{"compound": "10^19.25 cm⁻³ Na-doped SnSe from growth at 550 °C and anion share 1", "method": "VASP (PBEsol with hybrid band edges)", "log10 of the holes per cm³": 19.44, "acceptor level [eV]": 0.00163, "log10 of the compensating charge per cm³": 14.75, "supersaturation [eV]": -0.303}
{"compound": "10^16 cm⁻³ Na-doped SnS from growth at 500 °C and anion share 0", "method": "Our DFT code (r²SCAN)", "log10 of the holes per cm³": 19.34, "acceptor level [eV]": 0.00141, "log10 of the compensating charge per cm³": 14.7, "supersaturation [eV]": -0.883}
{"compound": "4H-SiC, doped with 10^17.8 cm⁻³ Al, grown at 1600 °C with anion share 1", "method": "HSE06 defect energies in mass action", "log10 of the holes per cm³": 16.91, "supersaturation [eV]": -1.17}
{"compound": "crystal of ZnTe with arsenic doping of 10^18.2 per cm³, thermally annealed at 250 °C following 500 °C growth at anion share 0.51 under hydrogen at 10^−1 bar", "method": "HSE (33% exact exchange) defect energies in mass action", "log10 of the holes per cm³": 18.03}
{"compound": "Si, doped with 10^20.07 cm⁻³ Ga, grown at 800 °C", "method": "VASP (PBEsol)", "log10 of the holes per cm³": 20.07, "log10 of the solubility per cm³": 19.66, "supersaturation [eV]": 0.132}
{"compound": "800 °C-grown Ge with 10^19.92/cm³ Ga doping", "method": "VASP (PBEsol with hybrid band edges)", "log10 of the holes per cm³": 19.92, "log10 of the compensating charge per cm³": 12.54, "log10 of the solubility per cm³": 20.58, "supersaturation [eV]": -0.422}
{"compound": "WSe2, doped with 10^17.1 cm⁻³ Nb, grown at 600 °C with anion share 0.3 and 10^−3.5 bar of hydrogen, annealed at 425 °C", "method": "VASP (PBEsol with hybrid band edges)", "log10 of the holes per cm³": 16.77, "log10 of the solubility per cm³": 20.35, "supersaturation [eV]": -1.13}
{"compound": "10^19 cm⁻³ Nb-doped WS2 from growth at 900 °C and anion share 0.7", "method": "VASP (PBEsol)", "log10 of the holes per cm³": 18.40, "supersaturation [eV]": -0.957}